Simulation summary

Calculations on CsClO4 (space group P21/m) with HSE06 hybrid DFT yield a theoretical direct gap Eg^dir of 7.73 eV.